According to r2SCAN+rVV10, a gain peak (mostly the rock of CH3 bonded to N; the 3rd highest in wavenumber of 3 such) in the infrared difference spectrum (after less before, reacting groups only, field normal to the surface, 20 cm-1 line width) of the step Hf(NEtMe)4 → Hf(NEtMe)3* + NEtMe* on bare α-quartz SiO2(0001), closed by siloxane bridges (cell area 1.4 nm²) (remark: such values missed their lab check in r2SCAN+rVV10; the product may have lower forms) has a band position (harmonic approximation) of 1099 cm-1.